DFT results

Task: estimate the r2SCAN meta-GGA result for a Zn atom (neighbours O at 1.94, 1.95 and 1.96 Å; H at 1.78 Å; nearest metal Zn at 3.12 Å; 1.78 Å from the defect) at an O vacancy with two H 4.1 and 4.2 Å away (charge 0; as two H on metals; the missing O was bonded to 4 In; the metals nearest to the vacant site are In at 2.3 Å, In at 2.6 Å, In at 2.6 Å, In at 2.8 Å and Zn at 3.0 Å) in amorphous InZnO_x (In/Zn = 1/2) (remark: such values missed their lab check; a learned potential made the glass).
Answer: ⁶⁷Zn NMR quadrupolar coupling parameter C_Q 23.2 MHz and η (EFG) 0.47

Task: estimate the r2SCAN meta-GGA result for a Zn atom (bonded to 4 O; 3.45 Å from the defect) at interstitial H (charge +1; as a hydroxyl; nearest metals Zn at 2.4 Å, Zn at 2.5 Å, Zn at 2.6 Å, Zn at 2.8 Å and Zn at 2.8 Å) in amorphous Ga-Zn oxide (Ga:Zn = 1:5) (remark: such values missed their lab check; a learned potential made the glass).
Answer: ⁶⁷Zn NMR quadrupolar coupling parameter C_Q 35.9 MHz and η (EFG) 0.50

Task: estimate the LAK on r2SCAN geometries result for a Zn atom (bonded to 4 O at 1.95 to 2.10 Å) in amorphous GaZnO_x (Ga/Zn = 1/1) (pristine structure from quench run 7) (remark: such values missed their lab check; a learned potential made the glass).
Answer: ⁶⁷Zn NMR quadrupolar coupling parameter C_Q -22.4 MHz

Q: What does LAK on r2SCAN geometries give for a Zn atom (bonded to 4 O at 1.93 to 2.10 Å) in amorphous In-Zn oxide (In:Zn = 1:5) (defect-free, quenched sample 6) (remark: such values missed their lab check; a learned potential made the glass)?
A: The ⁶⁷Zn NMR quadrupolar coupling parameter C_Q is -23.8 MHz.

Task: estimate the r2SCAN meta-GGA result for a Zn atom (bonded to 4 O; 2.33 Å from the defect) at interstitial H (charge +1; as a hydroxyl; nearest metals Zn at 2.3 Å, Zn at 2.5 Å, Zn at 2.5 Å, Zn at 2.5 Å and In at 2.6 Å) in amorphous In-Zn oxide (In:Zn = 1:3) (remark: such values missed their lab check; a learned potential made the glass).
Answer: ⁶⁷Zn NMR quadrupolar coupling parameter C_Q 18.7 MHz and η (EFG) 0.69

Task: estimate the HSE06 on r2SCAN geometries result for a Zn atom (bonded to 4 O; 2.37 Å from the defect) at interstitial H (charge +1; as a hydroxyl; nearest metals Zn at 2.4 Å, Ga at 2.4 Å, Zn at 2.5 Å, Zn at 2.7 Å and Ga at 2.9 Å) in amorphous GaZnO_x (Ga/Zn = 1/2) (remark: such values missed their lab check; a learned potential made the glass).
Answer: ⁶⁷Zn NMR quadrupolar coupling parameter C_Q 6.9 MHz

Task: estimate the LAK on r2SCAN geometries result for a Zn atom (bonded to 4 O at 1.95 to 2.13 Å) in non-crystalline In–Ga–Zn oxide with [In]:[Ga]:[Zn] = 2:1:3 (pristine structure from quench run 5) (remark: such values missed their lab check; a learned potential made the glass).
Answer: ⁶⁷Zn NMR quadrupolar coupling parameter C_Q 22.3 MHz